Calculated properties

CaCu3O4 [Cmmm] by r²SCAN => formation energy from the elements -1.33 eV/atom
AgGaSe2 [P3m1] by SCAN (remark: doubtful: it includes the strain energy of another functional's geometry) => formation energy from the elements -0.32 eV/atom [experimental value: AgGaSe2 (I-42d): formation enthalpy = -239.4 kJ/mol, or -0.6203 eV/atom (298 K, EMF)]
Y4Rh3Pt [P4/mmm] by HSE06 (remark: doubtful: it includes the strain energy of another functional's geometry) => formation energy from the elements -1.13 eV/atom
Al5P2Sb3 [Imm2] by r²SCAN => formation energy from the elements -0.40 eV/atom
CsKPdSi2 [P-6m2] by HSE06 => formation energy from the elements -0.06 eV/atom
Ag3Rh3Ir6Al4 [Cm] by LDA (remark: doubtful: it includes the strain energy of another functional's geometry) => formation energy from the elements -0.21 eV/atom
CeAu4ZnGa [P42/mmc] by r²SCAN (remark: doubtful: it includes the strain energy of another functional's geometry) => formation energy from the elements -0.50 eV/atom
Ba4AsTe3 [Pm-3m] by PET-MAD-S 1.6 (machine-learned potential) => formation energy from the elements -1.84 eV/atom
B7N2P3As2 [R3m] by GGA-PBEsol => formation energy from the elements -0.12 eV/atom
Pt2NiAl3 [R3m] by HSE06 => formation energy from the elements -0.72 eV/atom
Ag3Cu4 [I4/mmm] by r2SCAN+D3(BJ) (remark: doubtful: it includes the strain energy of another functional's geometry) => formation energy from the elements 0.06 eV/atom
Pt2AgNiSi4 [Pm] by LDA (remark: doubtful: it includes the strain energy of another functional's geometry) => formation energy from the elements -0.40 eV/atom